DFT results

Formula & Space group & Case & Theory & Remark & Result \\
\hline
rock-salt TaC & Fm-3m & Ni on Ta's site & DFT-PBEsol & it may have changed its form; not checked against measurements & strain-induced change in formation energy, (001) biaxial strain of -2% -210 meV \\
4H-SiC & - & fluorine–sulfur defect pair (F$_{i}$–S$_{C}$), lowest-energy configuration for each charge state & DFT-HSE06 & a charge isn't stable at this strain; not checked against measurements & change in defect formation energy at -2% biaxial strain in the (001) plane for charge state -1, with the Fermi level at the VBM 861 meV \\